Calculations on a pair of fluorine atoms substituting for ruthenium in off-center positions in ruthenium metal [P63/mmc] (96 sites, pair separation 2.22 Å, site-to-site distance 2.65 Å, zero shared host neighbours, each F 2-fold coordinated by Ru) with RPBE on rescaled r²SCAN geometries (remark: the same calculation in r2SCAN missed its lab check on indium's pairs in Cu and Ag; may include binding to the vacancy beside F) yield a binding energy (positive for attraction) of 1.464 eV. With PBEsol on rescaled r²SCAN geometries, we obtain for the Ru-O pair (Ru on Mo's site and interstitial O) in Mo [Im-3m] (108-site supercell) (remark: not checked against measurements; the interaction reaches far, so further shells and periodic images may matter) a binding energy E_b in the most energetically favorable arrangement identified (positive values indicate attraction) of 0.237 eV. With PBEsol on rescaled r²SCAN geometries, we obtain for the substitutional-interstitial Co-N pair (Co on the Al site) in aluminium [Fm-3m] (supercell of 108 sites, pair distance 3.46 Å, 2 shared host neighbours, N with 4 neighbouring Al) (remark: not checked against measurements; may not be converged with the k-mesh) a binding energy (positive for attraction) of -0.016 eV.